Computed values

With r2SCAN ΔSCF on r2SCAN+rVV10 geometries, we obtain for a surface O atom (bonded to Si, and to Hf of the adsorbate; 0.3 Å below the adsorbate-free surface's top heavy atom) beside the adsorbed product of the step O-H* + Hf(NEt2)4 → O-Hf(NEt2)3* + HNEt2 on silanol-terminated SiO₂ (α-cristobalite, (101) face) with 4.9 single ≡Si–OH sites per nm² (0.61 nm⁻² coverage) (remark: its lab check passed, but had no case like this; the product may have lower forms) an EB(O 1s) (adsorbate-free surface E_vac = 0, calibrated to one experimental line) of 536.25 eV, a ΔEB(O 1s) relative to the substrate line of -1.72 eV, an O 1s core-level shift excluding final-state screening, relative to the same line of the substrate of -1.00 eV and a core-hole screening contribution to the O 1s BE shift relative to the substrate signal of -0.72 eV.
With PBEsol ΔSCF on r2SCAN+rVV10 geometries, we obtain for an O atom (in C5H9O2; bonded to C, and to Hf of the surface; one of 2 alike) of reacted tBuCOOH (split into C5H9O2 (on Hf) and H (on O)) on amorphous HfO₂ surface at a coverage of 6.7 OH per nm² (0.84 nm⁻² coverage) (remark: its lab check passed, but had no case like this; one small patch, and a learned potential made the glass; other products may be lower) an EB(O 1s) (adsorbate-free surface E_vac = 0, calibrated to one experimental line) of 536.25 eV and a ΔEB(O 1s) relative to the substrate line of 1.73 eV.
Calculations on a surface O atom (bonded to 3 Al, and to Hf of the adsorbate; 1.7 Å below the adsorbate-free surface's top heavy atom) beside intact adsorbed HfBr4 on amorphous Al₂O₃ surface at a coverage of 7.2 OH per nm² (0.90 nm⁻² coverage) with r2SCAN ΔSCF on r2SCAN+rVV10 geometries (remark: its lab check passed, but had no case like this; one small patch, and a learned potential made the glass; the surface is metastable, as it has a lower form; a bond of the surface opens) yield an EB(O 1s) (adsorbate-free surface E_vac = 0, calibrated to one experimental line) of 535.93 eV, a ΔEB(O 1s) relative to the substrate line of -0.10 eV, an O 1s core-level shift excluding final-state screening, relative to the same line of the substrate of 0.17 eV and a core-hole screening contribution to the O 1s BE shift relative to the substrate signal of -0.27 eV.
Calculations on an O atom (bonded to C, and to Ga of the surface) of intact adsorbed HCOOH on amorphous InGaZnO₄ surface at a coverage of 6.9 OH per nm² (0.86 nm⁻² coverage) with HSE06 ΔSCF on r2SCAN+rVV10 geometries (remark: its lab check passed, but had no case like this; one small patch, and a learned potential made the glass; the surface is metastable, as it has a lower form) yield an EB(O 1s) (adsorbate-free surface E_vac = 0, calibrated to one experimental line) of 537.39 eV and a ΔEB(O 1s) relative to the substrate line of 2.85 eV.